DFT results

## GaP, Sn-for-P substitution, q = -1
HSE06 results
radial distance R of the 4 nearest Ga atoms from Sn: 2.49 angstrom
spring constant along the Sn–Ga axis for each of the 4 nearest Ga atoms: 9.1 eV/Å²